Simulation summary

According to r²SCAN+rVV10, the reaction Si-C + HCl → Si-Cl + H-C of one molecule with one Si-C bond in amorphous Si$_{40}$O$_{40}$N$_{18}$C$_{10}$H$_{14}$ cell representing SiOCN with 11 at.% H (at one 2.02 Å bond picked as typical, with the attacked Si bonded to 2 O and 2 C, and the leaving C to 4 Si at angles of 100°, 110° and 122° to the bond, before the molecule comes) (remark: the glass is a bond-switching model) has a q$_{Bader}$(attacked Si) of 2.97 e and an AIM charge on the departing carbon atom of -2.73 e. According to r²SCAN+rVV10, the reaction Si-Si + H2 → Si-H + H-Si of one molecule with one Si-Si bond in amorphous SiOₓ with x = 1.75 (modelled as Si40O70) (at one 2.33 Å bond picked for a low transition state and as typical, with the attacked Si bonded to 3 O and 1 Si, and the leaving Si to 2 O and 2 Si at angles of 103°, 113° and 114° to the bond, before the molecule comes) (remark: the glass is a bond-switching model) has a q$_{Bader}$(attacked Si) of 2.33 e and an AIM charge on the departing silicon atom of 1.88 e. According to r²SCAN+rVV10, the reaction Si-O + HF → Si-F + H-O of one molecule with one Si-O bond in glassy La$_{2}$Si$_{2}$O$_{7}$ (products, typical 1.61 Å Si–O bond, attacked Si bonded to 4 O, the O that leaves bonded to 1 Si and 3 La at 94°, 96° and 145° to the bond) (remark: a learned potential made the glass; other bonds change too; the attacked bond doesn't fully break) has a q$_{Bader}$(attacked Si) of 3.24 e, an AIM charge on the departing oxygen atom of -1.49 e, a partial charge (Bader) on the molecule's F of -0.86 e and a q$_{Bader}$(transferred H) of 0.66 e. According to r²SCAN+rVV10, the reaction Si-H + HBr → Si-Br + H2 of one molecule with one Si-H bond in amorphous hydrogenated silicon-rich nitride (SiN:H) with 13 atomic percent hydrogen (simulation cell Si$_{52}$N$_{56}$H$_{16}$) (at one 1.48 Å bond picked for a low transition state, with the attacked Si bonded to 1 H and 3 N, and the leaving H to 1 Si, at the transition state) (remark: the glass is a bond-switching model) has a q$_{Bader}$(attacked Si) of 2.99 e, an AIM charge on the departing hydrogen atom of -0.16 e, a partial charge (Bader) on the molecule's Br of -0.62 e and a q$_{Bader}$(transferred H) of 0.04 e. According to r²SCAN+rVV10, the reaction Si-O + H2S → Si-SH + H-O of one molecule with one Si-O bond in H-free a-SiO_xC_y with 9 at.% C (cell composition Si$_{42}$C$_{10}$O$_{64}$) (initial state with the molecule beside one typical 1.66 Å bond, which joins the target Si (neighbors: 3 O, 1 C) to the leaving O (neighbors: 2 Si, bond angle 129°)) (remark: the glass is a bond-switching model) has a q$_{Bader}$(attacked Si) of 3.14 e, an AIM charge on the departing oxygen atom of -1.64 e, a partial charge (Bader) on the molecule's S of 0.07 e and a q$_{Bader}$(transferred H) of -0.02 e. At the r²SCAN+rVV10 level, the reaction Si-CH3 + HBr → Si-Br + CH4 of one molecule with one Si-CH3 bond in porous low-k organosilicate glass (SiCOH) with two methyl groups per three Si atoms (simulated as Si$_{27}$C$_{18}$O$_{45}$H$_{54}$) (1.84 Å Si–C bond, the one site taken for a low TS, attacked Si neighbours 3 O and 1 C, leaving C neighbours 3 H and 1 Si, 111°, 111° and 112° to the bond, molecule absent) (remark: the glass is a bond-switching model) shows a q$_{Bader}$(attacked Si) of 3.16 e and an AIM charge on the departing carbon atom of -0.78 e. At the r²SCAN+rVV10 level, the reaction Si-O + H2 → Si-H + H-O of one molecule with one Si-O bond in BSG dielectric containing four boron atoms per 15 silicon atoms (represented by Si$_{30}$B$_{8}$O$_{72}$) (at one 1.62 Å bond picked for a low transition state, with the attacked Si bonded to 4 O, and the leaving O to 1 B and 1 Si at an angle of 136° to the bond, at the transition state) (remark: the glass is a bond-switching model) shows a q$_{Bader}$(attacked Si) of 3.21 e, an AIM charge on the departing oxygen atom of -1.52 e, a q$_{Bader}$(attacking H of the molecule) of -0.58 e and a q$_{Bader}$(transferred H) of 0.54 e. At the r²SCAN+rVV10 level, the reaction Si-H + HBr → Si-Br + H2 of one molecule with one Si-H bond in hydrogenated amorphous silicon carbon nitride (SiCN:H) with 21 at.% H (model composition Si$_{46}$N$_{32}$C$_{26}$H$_{28}$) (at one 1.49 Å bond picked for a low transition state, with the attacked Si bonded to 1 H and 3 C, and the leaving H to 1 Si, before the molecule comes) (remark: the glass is a bond-switching model) shows a q$_{Bader}$(attacked Si) of 2.72 e and an AIM charge on the departing hydrogen atom of -0.67 e.